First-principles data

Crystal; Case; Method; Remark; Absolute IR intensity A per cell (E-field perpendicular to the surface) [km/mol]
amorphous InGaZnO4 with 6.9 OH per nm²; "band of the Al-O stretch of O bonded to Al, Ga and In (mixed with the In-O stretch of O bonded to Al, Ga and In; one mode per cell) at the reacting site before the step O-AlMe(OiPr)* + H2O → O-Al(OH)(OiPr)* + CH4 (earlier: AlMe2(OiPr) monomer binds at O-H and loses Me as CH4), 1.2 nm² cell"; GGA-PBEsol; "not checked against measurements; one small patch, and a learned potential made the glass"; 19